Calculated properties

According to LDA, a perovskite cell of 8 CaTiO₃ units with co-substitution of 4 Ca by La and 4 Ti by Ga (one quasi-random cell, stress-free, space group P1, pseudocubic axes a ≤ b ≤ c) (remark: the same calculation in PBEsol on the r2SCAN+rVV10 structure missed its lab check) has an ion-clamped dielectric constant in the a direction of 5.41, an ε^∞_bb of 5.40 and a high-frequency relative permittivity parallel to the c axis of 5.40. At the LDA level, anatase TiO₂ with 1 Ti replaced by Be plus 1 Be interstitial per 8 f.u. (lowest arrangement found, stress-free, space group P1, the ideal anatase cell's axes a ≤ b) (remark: the same calculation in PBEsol on the r2SCAN+rVV10 structure missed its lab check) shows an ion-clamped dielectric constant in the a direction of 6.20, an ε^∞_bb of 6.45 and a high-frequency relative permittivity parallel to the c axis of 5.57. According to LDA, (Er, H) co-doped rutile TiO₂ (1 Ti-site Er and 1 interstitial H in 8 f.u.) (lowest arrangement found, stress-free, space group P1, the ideal rutile cell's axes a ≤ b) (remark: the same calculation in PBEsol on the r2SCAN+rVV10 structure missed its lab check) has an ion-clamped dielectric constant in the a direction of 6.42, an ε^∞_bb of 6.50 and a high-frequency relative permittivity parallel to the c axis of 7.26. At the PBEsol on r2SCAN+rVV10 geometries level, anatase-structured TiO₂ ((112) film at -0.5% biaxial strain, space group C2/c, the ideal anatase cell's axes a ≤ b) (remark: this method missed its lab check) shows an ion-clamped dielectric constant in the a direction of 6.88, an ε^∞_bb of 6.88 and a high-frequency relative permittivity parallel to the c axis of 6.28. At the LDA level, anatase TiO2 with 1 Ga for Ti and 1 Ta for Ti in 16 formula units (lowest arrangement found, stress-free, space group Pmm2, the ideal anatase cell's axes a ≤ b) (remark: the same calculation in PBEsol on the r2SCAN+rVV10 structure missed its lab check) shows an ion-clamped dielectric constant in the a direction of 6.58, an ε^∞_bb of 6.56 and a high-frequency relative permittivity parallel to the c axis of 6.00. At the LDA level, rutile-structured TiO₂ with Ti-site co-substitution of 4 Sc and 4 Sb per 8-f.u. supercell (lowest arrangement found, stress-free, space group Cmmm, the ideal rutile cell's axes a ≤ b) (remark: the same calculation in PBEsol on the r2SCAN+rVV10 structure missed its lab check) shows an ion-clamped dielectric constant in the a direction of 4.38, an ε^∞_bb of 4.38 and a high-frequency relative permittivity parallel to the c axis of 4.91. At the PBEsol level, Ruddlesden-Popper Sr₂TiO₄ with 1 Ti replaced by Sn per 4 formula units (stress-free, space group P4/m, the ideal Ruddlesden-Popper cell's axes a ≤ b) (remark: the same calculation in PBEsol on the r2SCAN+rVV10 structure missed its lab check) shows an ion-clamped dielectric constant in the a direction of 4.74, an ε^∞_bb of 4.74 and a high-frequency relative permittivity parallel to the c axis of 4.62. At the PBEsol on r2SCAN+rVV10 geometries level, Sc/Cl co-substituted rutile TiO₂ (2 Ti-site Sc and 2 O-site Cl per 8 f.u.) (lowest arrangement found, stress-free, space group Imma, the ideal rutile cell's axes a ≤ b) (remark: this method missed its lab check) shows an ion-clamped dielectric constant in the a direction of 6.21, an ε^∞_bb of 6.21 and a high-frequency relative permittivity parallel to the c axis of 6.95.